crystal	space group	case	method	remark	surface energy [J/m2]
Pd15P2(10-14)	#148	-	r2SCAN	-	1.50
Sr8Zr7VO24(11-1)	#2	-	r2SCAN	-	1.30
LiPdSi(10-13)	#194	-	r2SCAN	-	0.84
LiLuCl4(100)	#13	-	r2SCAN	-	0.10
BaAl5	P6/mmm	(11-20) surface	PBEsol	-	0.93
UMn4Al8(110)	#139	-	r2SCAN	-	1.79
BaSnS3(011)	#62	-	r2SCAN+rVV10	-	0.56
Ag2HgSiSeS3(11-1)	#8	-	r2SCAN	perhaps lowered by a distortion	0.32